First-principles data

DD-PBE0 on HSE06 geometries run on monoclinic ZrO2 (P21/c), nitrogen–calcium complex (N_O–Ca_Zr), charge +2, spin 1/2, on the O site with 3 Zr at a mean 2.09 Å, about C1 symmetry, nucleus: Zr with 7 O at 2.03 to 2.27 Å and 1 N at 2.58 Å, 2.58 Å from the atom with the most spin (remark: the isotropic part lacks core polarization) finished: ⁹¹Zr anisotropic hyperfine coupling constant b (A∥ = a + 2b) = -1.30 MHz
DD-PBE0 on HSE06 geometries run on HfZrO4 (Pc), F on O's site next to N on O's site, polar orthorhombic phase, Hf and Zr in alternate (001) planes, charge -1, spin 1/2, on the O site with 1 Hf and 2 Zr at a mean 2.11 Å and the O site with 2 Hf and 2 Zr at a mean 2.19 Å, about C1 symmetry, nucleus: Zr with 6 O at 2.11 to 2.41 Å and 1 F at 2.17 Å, with the most spin (remark: hardly checked against measurements for such a metal; the orbital term is left out, and may be large; the isotropic part lacks core polarization) finished: ⁹¹Zr anisotropic hyperfine coupling constant b (A∥ = a + 2b) = -12.7 MHz